## Er2Ni3Si5 [No. 72]
DFT-r2SCAN results
volume per atom: 14.6 Å³/atom

## BaPdGe3 [No. 107]
DFT-r2SCAN results
density ρ: 7.02 g/cm³
ΔE vs. competing phases: -38 meV/atom
E_coh per atom: 4.14 eV/atom
total density of states (TDOS) at EF: 0.35 per eV per atom

## La3Ni13B2 [No. 191]
DFT-r2SCAN results
bulk modulus B0: 151 GPa

## Sr3GaGe3 [No. 12]
DFT-r2SCAN results
density ρ: 4.87 g/cm³
ΔE vs. competing phases: 52 meV/atom
E_coh per atom: 3.47 eV/atom
total density of states (TDOS) at EF: 0.23 per eV per atom

## Au2SnSe2S [No. 36]
HSE06+D3 results
E_form: -0.07 eV/atom

## Ru3Pt [No. 187]
DFT-r2SCAN results
magnetic moment per atom: 0.00 μ_B/atom

## Sr6HfO8 [No. 225]
DFT-HSE06 results
calculated bandgap energy: 5.12 eV

## PaSbO5 [No. 15]
DFT-HSE06 results
calculated Eg^dir: 4.68 eV
calculated Eg^SOC: 4.46 eV

## NaLuTi2O6 [No. 31]
DFT-r2SCAN results
volume per atom: 10.8 Å³/atom

## Nb2O3 (niobium(III) oxide) [No. 15], (100) surface
DFT-r2SCAN results
specific surface energy: 1.36 J/m2

## SrLa9Sn2O18 [P-3]
DFT-HSE06 results
E_form: -3.13 eV/atom

## ThPt2Zn4 [No. 136], (211) surface
DFT-r2SCAN results
specific surface energy: 1.28 J/m2

## Ca7MgZr8(BO3)16 [No. 148], (01-12) surface
DFT-r2SCAN results
specific surface energy: 0.77 J/m2

## SrIr2Si2 [No. 139]
DFT-r2SCAN results
shear elastic modulus: 92 GPa
Young's modulus: 218 GPa

## Mn5B3 [No. 140], double counting: fixed, kelvin: 300
r2SCAN+DMFT at 300 K with a fixed double counting results
proportion of states on the magnetic ions at the poorer edge of the DMFT band gap, defined as 0 if the gap is absent or set by a broad band: 0.00 %

## HfTi5N5 [C2/m], (201) surface
DFT-r2SCAN results
specific surface energy: 2.10 J/m2